First-principles data

A Li_Al center in sapphire (aluminum(III) oxide) (q = -2, w/o free-carrier scattering, directional avg.) was studied in PBEsol (partly with r²SCAN force constants) + T-matrix and Boltzmann transport (remark: the same calculation in r2SCAN missed its lab check on dopants that give free carriers; the defect's scattering is probably a little low), where its defect concentration at which κ_latt(300 K) is 10% below its defect-free value equals 9.3e+19 cm^-3.
An Au_Ge center in Ge (germanium) (charge state -1, free-carrier scattering neglected) was studied in HSE06 (partly with r²SCAN force constants) + T-matrix and Boltzmann transport (remark: the same calculation in r2SCAN missed its lab check on dopants that give free carriers; rough, as its electronic state depends on the k-points; the force constants are rough), where its defect concentration at which κ_latt(300 K) is 10% below its defect-free value equals 1.8e+18 cm^-3 and its defect concentration at which κ_latt(300 K) is 50% below its defect-free value equals 4.1e+19 cm^-3.
Within r²SCAN + T-matrix and Boltzmann transport, a Rh_C center in 3C-carborundum in F-43m, #216 (charge state +1, free-carrier scattering neglected) (remark: this method missed its lab check on dopants that give free carriers; the defect's scattering is probably a little low; may not be converged in the phonon mesh) is found to have a defect concentration at which κ_latt(300 K) is 10% below its defect-free value of 4e+18 cm^-3 and a defect concentration at which κ_latt(300 K) is 50% below its defect-free value of 6.1e+19 cm^-3.
Within PBEsol (partly with r²SCAN force constants) + T-matrix and Boltzmann transport, a H_O center in monoclinic hafnium(IV) oxide in P2_1/c, #14 (threefold-coordinated O site, -1 charge state, off-center H, free-carrier scattering neglected, directionally averaged) (remark: the same calculation in r2SCAN missed its lab check on dopants that give free carriers; the defect's scattering is probably a little low; the change in the bonds probably reaches beyond the atoms calculated; the host's anharmonic force constants fit less well than usual; rough, as an atom is too loosely held to be harmonic) is found to have a defect concentration at which κ_latt(300 K) is 10% below its defect-free value of 3.2e+19 cm^-3 and a defect concentration at which κ_latt(300 K) is 50% below its defect-free value of 5.3e+20 cm^-3.
Within HSE06 (partly with r²SCAN force constants) + T-matrix and Boltzmann transport, B at the Zn position in wurtzite ZnO (charge state +1, free-carrier scattering neglected, directionally averaged) (remark: the same calculation in r2SCAN missed its lab check on dopants that give free carriers; the defect's scattering is probably a little low) is found to have a defect concentration at which κ_latt(300 K) is 10% below its defect-free value of 2.8e+19 cm^-3 and a defect concentration at which κ_latt(300 K) is 50% below its defect-free value of 3.7e+20 cm^-3.
Within HSE06 (partly with r²SCAN force constants) + T-matrix and Boltzmann transport, a Mo_Ga center in GaN (gallium mononitride) (q = +3, w/o free-carrier scattering, directional avg.) (remark: the same calculation in r2SCAN missed its lab check on dopants that give free carriers; the defect's scattering is probably a little low; from a small supercell, whose images affect the defect strongly) is found to have a defect concentration at which κ_latt(300 K) is 10% below its defect-free value of 5.7e+18 cm^-3 and a defect concentration at which κ_latt(300 K) is 50% below its defect-free value of 1.1e+20 cm^-3.
Within PBEsol (partly with r²SCAN force constants) + T-matrix and Boltzmann transport, a Zn_Si center in zinc blende Ge0.5Si0.5 in F-43m, #216 (modeled as ordered, charge state q = -2, no phonon scattering by electrons or holes) (remark: the same calculation in r2SCAN missed its lab check on dopants that give free carriers; the real, disordered material conducts heat much less well) is found to have a defect concentration at which κ_latt(300 K) is 10% below its defect-free value of 4.1e+18 cm^-3 and a defect concentration at which κ_latt(300 K) is 50% below its defect-free value of 8.8e+19 cm^-3.
Within HSE06 (partly with r²SCAN force constants) + T-matrix and Boltzmann transport, the O vacancy in rhombohedral ZnInGaO4 (IGZO) in R3m, #160 (ordered model, O site with 1 Ga and 3 In neighbors, q = +2, without phonon-carrier scattering, isotropic average) (remark: the same calculation in r2SCAN missed its lab check on dopants that give free carriers; the defect's scattering is probably a little low; the real, disordered material conducts heat much less well; a lower structure may have been missed; this charge state may not be the stable one) is found to have a defect concentration at which κ_latt(300 K) is 10% below its defect-free value of 5.4e+19 cm^-3.
Within HSE06 (partly with r²SCAN force constants) + T-matrix and Boltzmann transport, a P_Ga center in GaAs (gallium monoarsenide) (neutral charge state) (remark: the same calculation in r2SCAN missed its lab check; from a small supercell, whose images affect the defect strongly; the force constants are rough) is found to have a defect concentration at which κ_latt(300 K) is 10% below its defect-free value of 1.3e+18 cm^-3 and a defect concentration at which κ_latt(300 K) is 50% below its defect-free value of 3.7e+19 cm^-3.
Be on Si's site in diamond cubic Si in Fd-3m (charge -2, no free-carrier scattering) was studied in PBEsol (partly with r²SCAN force constants) + T-matrix and Boltzmann transport (remark: the same calculation in r2SCAN missed its lab check on dopants that give free carriers), where its defect concentration at which κ_latt(300 K) is 10% below its defect-free value equals 4.9e+19 cm^-3 and its defect concentration at which κ_latt(300 K) is 50% below its defect-free value equals 7.2e+20 cm^-3.
Within r²SCAN + T-matrix and Boltzmann transport, a S_O center in rutile germanium(IV) oxide (neutral defect, directionally averaged) (remark: this method missed its lab check) is found to have a defect concentration at which κ_latt(300 K) is 10% below its defect-free value of 3.3e+19 cm^-3 and a defect concentration at which κ_latt(300 K) is 50% below its defect-free value of 5.2e+20 cm^-3.
Vanadium incorporated on the Al sublattice in AlN (aluminium nitride) (q = +2, w/o free-carrier scattering, directional avg.) was studied in PBEsol (partly with r²SCAN force constants) + T-matrix and Boltzmann transport (remark: the same calculation in r2SCAN missed its lab check on dopants that give free carriers; the defect's scattering is probably a little low), where its defect concentration at which κ_latt(300 K) is 10% below its defect-free value equals 1.4e+19 cm^-3 and its defect concentration at which κ_latt(300 K) is 50% below its defect-free value equals 1.9e+20 cm^-3.
A Zn_i center in cubic C (carbon) in Fd-3m, #227 (charge state +2, free-carrier scattering neglected) was studied in PBEsol (partly with r²SCAN force constants) + T-matrix and Boltzmann transport (remark: the same calculation in r2SCAN missed its lab check on dopants that give free carriers; may not be converged in the phonon mesh; from a small supercell, whose images affect the defect strongly), where its defect concentration at which κ_latt(300 K) is 10% below its defect-free value equals 9.1e+17 cm^-3 and its defect concentration at which κ_latt(300 K) is 50% below its defect-free value equals 1e+19 cm^-3.
The P vacancy in zinc blende aluminum monophosphide in F-43m, #216 (charge state +1, free-carrier scattering neglected) was studied in PBEsol (partly with r²SCAN force constants) + T-matrix and Boltzmann transport (remark: the same calculation in r2SCAN missed its lab check on dopants that give free carriers; the defect's scattering is probably a little low; a lower structure may have been missed; this charge state may not be the stable one; rough, as an atom is too loosely held to be harmonic), where its defect concentration at which κ_latt(300 K) is 10% below its defect-free value equals 1.9e+18 cm^-3 and its defect concentration at which κ_latt(300 K) is 50% below its defect-free value equals 3.9e+19 cm^-3.
Within HSE06 (partly with r²SCAN force constants) + T-matrix and Boltzmann transport, the O vacancy in MgO (magnesium monoxide) (charge state +2, free-carrier scattering neglected) (remark: the same calculation in r2SCAN missed its lab check on dopants that give free carriers; the defect's scattering is probably a little low; a lower structure may have been missed; this charge state may not be the stable one) is found to have a defect concentration at which κ_latt(300 K) is 10% below its defect-free value of 3.8e+19 cm^-3 and a defect concentration at which κ_latt(300 K) is 50% below its defect-free value of 5.7e+20 cm^-3.
Within HSE06 (partly with r²SCAN force constants) + T-matrix and Boltzmann transport, an As_Ga center in alpha-gallium sesquioxide (neutral defect, directionally averaged) (remark: the same calculation in r2SCAN missed its lab check; may not be converged in the phonon mesh) is found to have a defect concentration at which κ_latt(300 K) is 10% below its defect-free value of 5.3e+19 cm^-3.
A N_P center in GaP (gallium monophosphide) (neutral charge state) was studied in HSE06 (partly with r²SCAN force constants) + T-matrix and Boltzmann transport (remark: the same calculation in r2SCAN missed its lab check), where its defect concentration at which κ_latt(300 K) is 10% below its defect-free value equals 2.8e+19 cm^-3 and its defect concentration at which κ_latt(300 K) is 50% below its defect-free value equals 4.1e+20 cm^-3.
A P_As center in AlAs (aluminium arsenide) (neutral charge state) was studied in PBEsol (partly with r²SCAN force constants) + T-matrix and Boltzmann transport (remark: the same calculation in r2SCAN missed its lab check), where its defect concentration at which κ_latt(300 K) is 10% below its defect-free value equals 2.2e+19 cm^-3 and its defect concentration at which κ_latt(300 K) is 50% below its defect-free value equals 3.7e+20 cm^-3.
Within PBEsol (partly with r²SCAN force constants) + T-matrix and Boltzmann transport, a Mn_Si center in β-trisilicon tetranitride (q = -2, S = 5/2, without phonon–carrier scattering, orientational average) (remark: the same calculation in r2SCAN missed its lab check on dopants that give free carriers; the defect's scattering is probably a little low; leaves out scattering by the defect's spin or reorientation; may not be converged in the phonon mesh; this method makes the pure crystal's conductivity far too high; a defect's relative effect may be much too large) is found to have a defect concentration at which κ_latt(300 K) is 10% below its defect-free value of 3.2e+18 cm^-3 and a defect concentration at which κ_latt(300 K) is 50% below its defect-free value of 4.8e+19 cm^-3.
Within HSE06 (partly with r²SCAN force constants) + T-matrix and Boltzmann transport, Zr on B's site in zinc-blende BP in F-43m (charge +1, Zr relaxed off the site, no free-carrier scattering) (remark: the same calculation in r2SCAN missed its lab check on dopants that give free carriers; from a small supercell, whose images affect the defect strongly) is found to have a defect concentration at which κ_latt(300 K) is 10% below its defect-free value of 8.9e+17 cm^-3 and a defect concentration at which κ_latt(300 K) is 50% below its defect-free value of 1.8e+19 cm^-3.
Within PBEsol (partly with r²SCAN force constants) + T-matrix and Boltzmann transport, a Ni_B center in cubic BN (boron nitride) in F-43m, #216 (neutral defect with 3 unpaired electrons) (remark: the same calculation in r2SCAN missed its lab check; leaves out scattering by the defect's spin or reorientation; from a small supercell, whose images affect the defect strongly) is found to have a defect concentration at which κ_latt(300 K) is 10% below its defect-free value of 3.4e+18 cm^-3 and a defect concentration at which κ_latt(300 K) is 50% below its defect-free value of 6.8e+19 cm^-3.
A N_As center in cubic boron monoarsenide in F-43m, #216 (neutral charge state) was studied in PBEsol (partly with r²SCAN force constants) + T-matrix and Boltzmann transport (remark: the same calculation in r2SCAN missed its lab check), where its defect concentration at which κ_latt(300 K) is 10% below its defect-free value equals 8.8e+17 cm^-3 and its defect concentration at which κ_latt(300 K) is 50% below its defect-free value equals 1e+19 cm^-3.